Calculated properties

Within binary-encounter-Bethe (BEB) theory on G0W0 levels//ωB97X-D3(BJ), gaseous MgMe (name: methylmagnesium) (remark: not checked against measurements) is found to have a rate coefficient for ionization by electron impact (Maxwell–Boltzmann distribution, k_BT_e = 2 eV) of 1.1e-15 m³/s, a rate coefficient for ionization by electron impact (Maxwell–Boltzmann distribution, k_BT_e = 3 eV) of 5.3e-15 m³/s, a rate coefficient for ionization by electron impact (Maxwell–Boltzmann distribution, k_BT_e = 5 eV) of 2.2e-14 m³/s and a rate coefficient for ionization by electron impact (Maxwell–Boltzmann distribution, k_BT_e = 10 eV) of 7.7e-14 m³/s.
Within PBE0-D3(BJ)//ωB97X-D3(BJ), the gas-phase dissociative electron attachment e⁻ + MnCp(CO)2(PF3) → Mn(CO)2(PF3)⁻ + Cp (remark: not checked against measurements; the double hybrid and the other functionals disagree; a ground state's spin is unsure) is found to have a thermochemical onset at 0 K of 2.95 eV.
Within PBEsol on HSE06 geometries, N on O's site next to a vacancy of Al in theta-Al2O3 (C2/m) (charge +1, spin 1/2, on the Al site with 4 O at a mean 1.77 Å and the O site with 3 Al at a mean 1.83 Å, about C1 symmetry, nucleus: Al with 6 O at 1.83 to 2.00 Å, 2.7 Å from the atom with the most spin) (remark: the isotropic part lacks core polarization) is found to have an a_iso(²⁷Al) of 46.3 MHz and a ²⁷Al dipolar hyperfine coupling b (A_∥ = a_iso + 2b) of 4.20 MHz.
An O atom (neighbours In at 2.10 Å (which has 6 O), In at 2.12 Å (5 O), In at 2.21 Å (6 O), Ga at 2.29 Å (5 O)) in amorphous In-Ga oxide (In:Ga = 2:1) (defect-free, quenched sample 5, 1 eV broadening, energy scale calibrated to ZnO's measured peak) was studied in r2SCAN with a full core hole (remark: such values missed their lab check; a learned potential made the glass), where its oxygen K-edge XAS onset (0.25 Mb cross-section threshold) equals 531.52 eV, its centre of gravity of the oxygen K-edge X-ray absorption spectrum over 528–548 eV equals 538.72 eV, its O K-edge XANES peak energy (peak 1 of 4) equals 533.6 eV, its energy of the 2nd of 4 peaks in the O K-edge XANES equals 536.6 eV, its energy position of peak 3 of 4 in the O K-edge absorption spectrum equals 539.6 eV and its position of the 4th of 4 absorption peaks at the O K edge equals 547.5 eV.